Calculated properties

Calculations on 3C-SiC:Ge (F-43m, [Ge] = 1.5×10²¹ cm⁻³, 3.12% of C sites) (periodic dopants in the neutral charge state, lattice vectors of the r2SCAN-relaxed undoped host, spin-orbit effects omitted) with r2SCAN meta-GGA (remark: not checked against measurements; the valence band edge is ill-defined) yield a calculated mean energy of the Ge p level in the gap (above the valence band edge) of 0.080 eV, a calculated bottom of the Ge p level in the gap (above the valence band edge) of -0.20 eV, a calculated top of the Ge p level in the gap (above the valence band edge) of 0.39 eV, a filling of the Ge p level in the gap of 100 % and a share on Ge of the Ge p level in the gap of 27 %.